First-principles data

Ca6Cu2Zn (Immm) by r2SCAN -> formation energy from the elements -0.07 eV per atom
BaAuZn₂Al (I4mm, no. 107) by r2SCAN -> formation energy from the elements -0.39 eV per atom
Ag₂OsCl₄F₂ (C2/m, no. 12) by r2SCAN+rVV10 -> formation energy from the elements -0.95 eV per atom
SrHfO₃ (P4/mbm, no. 127) by r2SCAN -> formation energy from the elements -3.64 eV per atom; vs observed: SrHfO3 (monoclinic): formation enthalpy = -1783.6 kJ/mol, or -3.6972 eV/atom (298 K)
MgCoB₄ (Pbam, no. 55) by r2SCAN -> formation energy from the elements -0.24 eV per atom
K8AuI4Br3 (R-3m) by r2SCAN+rVV10 -> formation energy from the elements -1.60 eV per atom
La₅Pd₆In₁₁ (Cmmm, no. 65) by r2SCAN -> formation energy from the elements -0.78 eV per atom
Mo₂IrPt (Pmmm, no. 47) by r2SCAN -> formation energy from the elements -0.32 eV per atom
Mg₂Cr₃VS₈ (R3̄m, no. 166) by r2SCAN -> formation energy from the elements -1.26 eV per atom
RbH2PO3Se (Cm) by r2SCAN -> formation energy from the elements -1.58 eV per atom
Tl₂PbBeCl₆ (R3, no. 146) by r2SCAN+rVV10 -> formation energy from the elements -1.35 eV per atom
Li₂Ba₂US₅ (C2/m, no. 12) by r2SCAN -> formation energy from the elements -2.04 eV per atom
Ag₃CrF₇ (Cmmm, no. 65) by r2SCAN+U -> formation energy from the elements -1.93 eV per atom
Sc₆PtAs₂S₃ (C2/m, no. 12) by r2SCAN -> formation energy from the elements -1.76 eV per atom
MgMnSb (Pnma, no. 62) by r2SCAN -> formation energy from the elements -0.28 eV per atom
Na₂NpF₆ (C2, no. 5) by r2SCAN -> formation energy from the elements -3.60 eV per atom